DFT results

| Formula | Symmetry | Functional | Calculated band gap [eV] |
|---|---|---|---|
| Y2Al2C3 | R-3m | DFT-HSE06 | 0.2 |
| Na5Ba4SrMg5Ga5Se20 | P1 | TASK | 3.8 |
| KTaSi2O7 | P4bm | DFT-HSE06 | 5.8 |
| Ba3Be4Si4B4O21 | Pmn21 | G0W0 with spin-orbit coupling | 9.0 |